- HfWFe4 [P63mc]: DFT-r2SCAN DOS within ~0.4 eV of EF 0.923 states/eV per atom, spin polarization around the Fermi energy 22.61 %, maximum atom-resolved spin moment 2.384 μB
- Y2CH2 [P-3m1], N_C, 1 in every 6 substituted: SCAN DOS within ~0.4 eV of EF 0.142 states/eV per atom
- HfNb3N4 [Imm2]: revTPSS DOS within ~0.4 eV of EF 0.307 states/eV per atom
- CaMg4Y [P-6m2]: revPBE DOS within ~0.4 eV of EF 0.820 states/eV per atom
- FeNiB2 [Amm2], neutral B vacancy (site 1 of 2), 24-atom cell: DFT-r2SCAN DOS within ~0.4 eV of EF 0.405 states/eV per atom, spin polarization around the Fermi energy -7.68 %, net μ_spin per cell 6.575 μB, maximum atom-resolved spin moment 1.282 μB
- TiNbAlC [P-3m1], W_Ti, 1 in every 8 substituted: LAK DOS within ~0.4 eV of EF 0.332 states/eV per atom
- ε-Ti2N [P42/mnm], neutral Ti vacancy, 24-atom cell: DFT (LDA) DOS within ~0.4 eV of EF 0.635 states/eV per atom
- SnWS2TeSe [P3m1], Te_Se^0, supercell of 24 atoms: vdW-DF-cx DOS within ~0.4 eV of EF 0.311 states/eV per atom
- TiTaNb2C4 [P4mm]: DFT-r2SCAN DOS within ~0.4 eV of EF 0.320 states/eV per atom
- Sn3Si7 [R3m]: DFT-PBEsol DOS within ~0.4 eV of EF 0.083 states/eV per atom
- CaAu5 [F-43m], O_i^0, supercell of 24 atoms: DFT-r2SCAN DOS within ~0.4 eV of EF 0.256 states/eV per atom
- bcc elemental tantalum, C_i^0, supercell of 32 atoms: DFT-PBE DOS within ~0.4 eV of EF 1.103 states/eV per atom